DFT results

According to r2SCAN+rVV10, Cs2Y2NpS6 (space group C2/m) has a S 3p orbital occupancy per atom of 4.8 and a S 3p-band center vs. VBM (occupied states) of -1.83 eV.
According to r2SCAN+U, AgCuFeO4 (space group C2/m) has an O 2p orbital occupancy per atom of 5.0 and an O 2p-band center vs. VBM (occupied states) of -3.83 eV.
According to r2SCAN+rVV10, Rb2AuCdO (space group P21/m) has an O 2p orbital occupancy per atom of 5.3 and an O 2p-band center vs. EF (occupied states) of -2.13 eV.
According to r2SCAN, SrTa4S8 (space group C2/m) has a Ta 5d orbital occupancy per atom of 3.8, a S 3p orbital occupancy per atom of 4.6 and a S 3p-band center vs. VBM (occupied states) of -3.73 eV.
According to r2SCAN+rVV10, Rb2ZnSbH (space group P2_1/m) has a Sb 5p orbital occupancy per atom of 4.7, a Sb 5p-band center vs. VBM (occupied states) of -0.83 eV, a H 1s orbital occupancy per atom of 1.6 and a H 1s-band center vs. VBM (occupied states) of -3.54 eV.
At the r2SCAN+rVV10 level, C30H26F8N4O2 (space group P-1) shows a C 2p orbital occupancy per atom of 2.7, a C 2p-band center vs. VBM (occupied states) of -5.04 eV, a H 1s orbital occupancy per atom of 0.7, a H 1s-band center vs. VBM (occupied states) of -5.74 eV, an O 2p orbital occupancy per atom of 4.8 and an O 2p-band center vs. VBM (occupied states) of -3.89 eV.
According to r2SCAN, BaSr2RhIn (space group P4/mmm) has a Ba 5p orbital occupancy per atom of 6.0, a Ba 5p-band center vs. EF (occupied states) of -14.91 eV, a Rh 4d orbital occupancy per atom of 8.9, a Rh 4d-band center vs. EF (occupied states) of -1.88 eV, an In 5s orbital occupancy per atom of 1.5 and an In 5s-band center vs. EF (occupied states) of -5.25 eV.
At the r2SCAN level, NbVAl (space group Pnma) shows a Nb 4d orbital occupancy per atom of 4.4, a Nb 4d-band center vs. EF (occupied states) of -2.22 eV, a V 3d orbital occupancy per atom of 3.9, a V 3d-band center vs. EF (occupied states) of -1.77 eV, an Al 3p orbital occupancy per atom of 2.4 and an Al 3p-band center vs. EF (occupied states) of -2.80 eV.
According to r2SCAN+rVV10, Tl4As (space group P4/nbm) has an As 4p orbital occupancy per atom of 3.5 and an As 4p-band center vs. EF (occupied states) of -2.64 eV.
According to r2SCAN, Na2IrH2F8 (space group C2/m) has an Ir 5d orbital occupancy per atom of 6.4, an Ir 5d-band center vs. VBM (occupied states) of -3.15 eV, a H 1s orbital occupancy per atom of 0.3, a H 1s-band center vs. VBM (occupied states) of -8.10 eV, a F 2p orbital occupancy per atom of 5.6 and a F 2p-band center vs. VBM (occupied states) of -4.52 eV.
According to r2SCAN, Zn3Ga12Al (space group P-1) has a Zn 3d orbital occupancy per atom of 9.9, a Zn 3d-band center vs. EF (occupied states) of -7.76 eV, a Ga 4s orbital occupancy per atom of 1.2, a Ga 4s-band center vs. EF (occupied states) of -5.86 eV, a Ga 4p orbital occupancy per atom of 2.1 and a Ga 4p-band center vs. EF (occupied states) of -4.14 eV.
At the r2SCAN level, Sr2MgNiSn6 (space group P-3m1) shows a Ni 3d orbital occupancy per atom of 9.0, a Ni 3d-band center vs. EF (occupied states) of -2.27 eV, a Sn 5s orbital occupancy per atom of 1.6, a Sn 5s-band center vs. EF (occupied states) of -7.42 eV, a Sn 5p orbital occupancy per atom of 3.0 and a Sn 5p-band center vs. EF (occupied states) of -2.91 eV.
At the r2SCAN level, Zr2Au (space group C2/m) shows a Zr 4d orbital occupancy per atom of 3.1, a Zr 4d-band center vs. EF (occupied states) of -1.56 eV, an Au 5d orbital occupancy per atom of 9.5 and an Au 5d-band center vs. EF (occupied states) of -5.21 eV.
According to r2SCAN, IrCu7Zn4 (space group P-1) has an Ir 5d orbital occupancy per atom of 8.5, an Ir 5d-band center vs. EF (occupied states) of -2.72 eV, a Cu 3d orbital occupancy per atom of 9.8, a Cu 3d-band center vs. EF (occupied states) of -3.19 eV, a Zn 3d orbital occupancy per atom of 10 and a Zn 3d-band center vs. EF (occupied states) of -7.78 eV.
At the r2SCAN level, Ba2Au2Ga (space group C2/m) shows a Ga 4p orbital occupancy per atom of 2.8 and a Ga 4p-band center vs. EF (occupied states) of -2.07 eV.
At the r2SCAN level, La2Ir3Si (space group R-3m) shows a La 5d orbital occupancy per atom of 2.3, a La 5d-band center vs. EF (occupied states) of -3.17 eV, a La 4f orbital occupancy per atom of 0.3, a La 4f-band center vs. EF (occupied states) of -2.15 eV, an Ir 5d orbital occupancy per atom of 8.0 and an Ir 5d-band center vs. EF (occupied states) of -2.78 eV.
At the r2SCAN level, LaRuIr2Ga4 (space group R-3m) shows a La 5d orbital occupancy per atom of 2.1, a La 5d-band center vs. EF (occupied states) of -2.14 eV, a La 4f orbital occupancy per atom of 0.1, a La 4f-band center vs. EF (occupied states) of -1.60 eV, a Ru 4d orbital occupancy per atom of 7.5 and a Ru 4d-band center vs. EF (occupied states) of -2.26 eV.
At the r2SCAN level, MgPd7Sb2As2 (space group I4/mmm) shows an As 4s orbital occupancy per atom of 1.7, an As 4s-band center vs. EF (occupied states) of -11.31 eV, an As 4p orbital occupancy per atom of 3.4 and an As 4p-band center vs. EF (occupied states) of -3.64 eV.
At the r2SCAN level, K2MgBe2Se4 (space group C2/m) shows a K 3p orbital occupancy per atom of 6.0, a K 3p-band center vs. VBM (occupied states) of -13.83 eV, a Se 4p orbital occupancy per atom of 4.9 and a Se 4p-band center vs. VBM (occupied states) of -2.13 eV.
According to r2SCAN, CaPd6Al12 (space group R-3m) has a Pd 4d orbital occupancy per atom of 9.3, a Pd 4d-band center vs. EF (occupied states) of -4.43 eV, an Al 3p orbital occupancy per atom of 2.2 and an Al 3p-band center vs. EF (occupied states) of -3.71 eV.
According to r2SCAN+rVV10, OsBr2Cl8 (space group C2/m) has an Os 5d orbital occupancy per atom of 5.8, an Os 5d-band center vs. EF (occupied states) of -3.83 eV, a Br 4p orbital occupancy per atom of 4.7, a Br 4p-band center vs. EF (occupied states) of -2.67 eV, a Cl 3p orbital occupancy per atom of 5.2 and a Cl 3p-band center vs. EF (occupied states) of -2.39 eV.
At the r2SCAN level, SrPt2GaGe (space group P4/nmm) shows a Pt 5d orbital occupancy per atom of 9.1, a Pt 5d-band center vs. EF (occupied states) of -3.63 eV, a Ga 4s orbital occupancy per atom of 1.4, a Ga 4s-band center vs. EF (occupied states) of -6.84 eV, a Ga 4p orbital occupancy per atom of 2.3 and a Ga 4p-band center vs. EF (occupied states) of -3.39 eV.
According to r2SCAN, Pt2InSi2 (space group C2/m) has a Si 3p orbital occupancy per atom of 2.7 and a Si 3p-band center vs. EF (occupied states) of -4.90 eV.
At the r2SCAN+U level, NaUF5 (space group P21/c) shows a U 6d orbital occupancy per atom of 1.1, a U 6d-band center vs. VBM (occupied states) of -5.67 eV, a U 5f orbital occupancy per atom of 2.7, a U 5f-band center vs. VBM (occupied states) of -1.26 eV, a F 2p orbital occupancy per atom of 5.5 and a F 2p-band center vs. VBM (occupied states) of -4.94 eV.
At the r2SCAN+rVV10 level, C9H12BrN3O4S (space group P-1) shows a C 2p orbital occupancy per atom of 2.7, a C 2p-band center vs. VBM (occupied states) of -5.61 eV, a H 1s orbital occupancy per atom of 0.7, a H 1s-band center vs. VBM (occupied states) of -5.94 eV, an O 2p orbital occupancy per atom of 4.6 and an O 2p-band center vs. VBM (occupied states) of -4.44 eV.
According to r2SCAN, Y3Mg3Rh2Cu (space group P-62m) has an Y 4d orbital occupancy per atom of 2.2, an Y 4d-band center vs. EF (occupied states) of -2.08 eV, a Rh 4d orbital occupancy per atom of 8.6, a Rh 4d-band center vs. EF (occupied states) of -2.32 eV, a Cu 3d orbital occupancy per atom of 9.8 and a Cu 3d-band center vs. EF (occupied states) of -3.31 eV.
At the r2SCAN level, MgHfZn2 (space group P4/mmm) shows a Hf 5d orbital occupancy per atom of 3.7, a Hf 5d-band center vs. EF (occupied states) of -1.86 eV, a Zn 3d orbital occupancy per atom of 9.9 and a Zn 3d-band center vs. EF (occupied states) of -7.47 eV.
At the r2SCAN level, Au2Zn7 (space group P-3m1) shows an Au 5d orbital occupancy per atom of 9.8, an Au 5d-band center vs. EF (occupied states) of -5.73 eV, a Zn 3d orbital occupancy per atom of 10 and a Zn 3d-band center vs. EF (occupied states) of -8.29 eV.
According to r2SCAN+rVV10, Sr2ZnBiAs (space group P2_1/m) has an As 4s orbital occupancy per atom of 1.8, an As 4s-band center vs. VBM (occupied states) of -10.33 eV, an As 4p orbital occupancy per atom of 4.9 and an As 4p-band center vs. VBM (occupied states) of -1.90 eV.
At the r2SCAN level, Ca4Pd2Ga3 (space group C2/m) shows a Pd 4d orbital occupancy per atom of 9.4, a Pd 4d-band center vs. EF (occupied states) of -3.55 eV, a Ga 4s orbital occupancy per atom of 1.5, a Ga 4s-band center vs. EF (occupied states) of -6.16 eV, a Ga 4p orbital occupancy per atom of 2.7 and a Ga 4p-band center vs. EF (occupied states) of -2.23 eV.
According to r2SCAN+rVV10, Hf4Bi3S (space group Pmmn) has a Hf 5d orbital occupancy per atom of 3.1, a Hf 5d-band center vs. EF (occupied states) of -1.99 eV, a Bi 6s orbital occupancy per atom of 1.7, a Bi 6s-band center vs. EF (occupied states) of -10.74 eV, a Bi 6p orbital occupancy per atom of 3.4 and a Bi 6p-band center vs. EF (occupied states) of -2.38 eV.
At the r2SCAN+rVV10 level, C12H10B2N2O2 (space group P2_1/c) shows an O 2p orbital occupancy per atom of 4.6, an O 2p-band center vs. VBM (occupied states) of -5.46 eV, a N 2p orbital occupancy per atom of 4.0 and a N 2p-band center vs. VBM (occupied states) of -5.89 eV.